First-principles data

cubic Ta$_{3}$NbC$_{4}$ (Pm$\bar{3}$m) was studied in r2SCAN, where its net spin moment equals 0.0 μB per atom.

cubic Co$_{6}$NiPt (Fm$\bar{3}$m) was studied in r2SCAN, where its net spin moment equals 1.6 μB per atom.

orthorhombic PbO·2H$_{2}$O (Cmc2$_{1}$) was studied in r2SCAN+rVV10, where its net spin moment equals 0.0 μB per atom.

tetragonal RuPtAl$_{2}$ (P4/mmm) was studied in r2SCAN, where its net spin moment equals 0.0 μB per atom.

Within PBE, CsAgSe (Cmcm) is found to have a net spin moment of 0.0 μB per atom.

Within r2SCAN, tetragonal Sr$_{4}$Bi$_{2}$O (I4/mmm) is found to have a net spin moment of 0.0 μB per atom.

Within r2SCAN+U, monoclinic Y$_{2}$CuTiO$_{6}$ (P2$_{1}$/c) is found to have a net spin moment of 0.0 μB per atom.

tetragonal manganese(II,III) oxide (Mn$_{3}$O$_{4}$) (I4$_{1}$/amd) was studied in PBE, where its net spin moment equals 0.0 μB per atom. Measurements on it find a saturation moment per atom of 0.264 μB (body-centred tetragonal, 0 K).

tetragonal LaPt$_{2}$SnSi (P4/nmm) was studied in r2SCAN, where its net spin moment equals 0.0 μB per atom.

Within r2SCAN+rVV10, monoclinic Ca$_{3}$BiO$_{3}$I$_{3}$ (P2$_{1}$/m) is found to have a net spin moment of 0.0 μB per atom.

Within PBE, orthorhombic magnesium chromate (MgCrO$_{4}$) (Cmcm) is found to have a net spin moment of 0.0 μB per atom.

Within r2SCANh, TlCdCl3 (Pnma) is found to have a net spin moment of 0.0 μB per atom.

cubic SeBrCl$_{3}$ (I$\bar{4}$3m) was studied in r2SCAN+D4, where its net spin moment equals 0.0 μB per atom.

Within r2SCAN, triclinic FeReO$_{4}$ (P$\bar{1}$) is found to have a net spin moment of 0.0 μB per atom.

Within r2SCAN, Li3Fe4Se4 (Cmm2) is found to have a net spin moment of 0.0 μB per atom.

Within r2SCAN, trigonal Ta$_{2}$CH$_{2}$ (P$\bar{3}$m1) is found to have a net spin moment of 0.0 μB per atom.

hexagonal Ca$_{3}$La$_{2}$Tl$_{3}$ (P6$_{3}$/mcm) was studied in PBE, where its net spin moment equals 0.0 μB per atom.

rhombohedral AgCoCl$_{3}$ (R32) was studied in r2SCAN+rVV10, where its net spin moment equals 0.0 μB per atom.

AlAcF6 (R-3m) was studied in r2SCAN+rVV10, where its net spin moment equals 0.0 μB per atom.

Within PBE, orthorhombic NaSr (Cmcm) is found to have a net spin moment of 0.0 μB per atom.

Within r2SCAN, tetragonal EuNi$_{2}$P$_{2}$ (I4/mmm) is found to have a net spin moment of 0.0 μB per atom.

Au1 Cu1 Fe2 Te4 (No. 121) was studied in r2SCAN, where its net spin moment equals 0.0 μB per atom.

Sr3Mn2O7 (I4/mmm) was studied in r2SCAN+U, where its net spin moment equals 0.0 μB per atom.

Within r2SCAN+U, BaMn4O5 (Immm) is found to have a net spin moment of 0.0 μB per atom.

Within r2SCAN+rVV10, Hg1 Sc2 Se4 (No. 10) is found to have a net spin moment of 0.0 μB per atom.

Co2F7 (P1) was studied in r2SCAN, where its net spin moment equals 0.6 μB per atom.

Within r2SCAN, rhombohedral Li$_{7}$Rh$_{6}$In$_{3}$ (R$\bar{3}$m) is found to have a net spin moment of 0.0 μB per atom.

Within r2SCAN, Y2Be2S (R-3m) is found to have a net spin moment of 0.0 μB per atom.

Within r2SCAN+rVV10, monoclinic copper(III) oxide (Cu$_{2}$O$_{3}$) (P2$_{1}$/m) is found to have a net spin moment of 0.0 μB per atom.

Within r2SCAN, tetragonal LaNb$_{4}$O$_{6}$ (P4/mmm) is found to have a net spin moment of 0.0 μB per atom.

Cl2 F4 Ir1 (No. 2) was studied in HSE06, where its net spin moment equals 0.0 μB per atom.

monoclinic V$_{2}$SIBr (P2/m) was studied in r2SCAN+rVV10, where its net spin moment equals 0.0 μB per atom.